Computed values

Q: What does a photovoltaic cell's simulation (drift-diffusion, with HSE06's gap and AMSET on r2SCAN's bands) give for SbAs3Te6 (P21/m)?
A: The laser power converter efficiency at a wavelength of 638 nm is 7.1 %, the fill factor under 638 nm laser illumination is 58 %, the short-circuit responsivity under a 638 nm laser is 515 mA/W and the Voc under 638 nm laser irradiation is 0.24 V.

Q: What does a photovoltaic cell's simulation (drift-diffusion, with HSE06's gap and AMSET on r2SCAN's bands) give for Ba4Sb2Te (#122) (light: 638, lifetime: 1, gap: HSE06, bands: semilocal)?
A: The laser power converter efficiency at a wavelength of 638 nm is 43.0 %, the Voc under 638 nm laser irradiation is 1.02 V, the short-circuit responsivity under a 638 nm laser is 512 mA/W and the fill factor under 638 nm laser illumination is 83 %.